{"formula": "Sc3ZnN", "sg": "Imma, No. 74", "case": "Mo dopant on a Sc site (13-fold site), 4.17% Mo-doped", "xc": "HSE06 hybrid DFT", "computed gap between the highest occupied and lowest unoccupied levels [eV]": 0.000}
{"formula": "Mg3Cd4S6Se", "sg": "Cm, No. 8", "case": "As dopant on a S site (site 2 of 6), sublattice concentration 1/12", "xc": "r2SCANh", "computed gap between the highest occupied and lowest unoccupied levels [eV]": 1.342, "total magnetic moment per cell [Bohr magnetons]": 1, "largest single-site spin moment (m_max) [Bohr magnetons]": 0.450}
{"formula": "CuAu-type copper indium sulfide", "case": "Ge dopant on a S site, sublattice concentration 1/16", "xc": "r2SCAN meta-GGA", "computed gap between the highest occupied and lowest unoccupied levels [eV]": 0.050}
{"formula": "rocksalt tin selenide", "sg": "Fm-3m, No. 225", "case": "Ge dopant on a Se site, sublattice concentration 1/16", "xc": "N12", "computed gap between the highest occupied and lowest unoccupied levels [eV]": 0.000}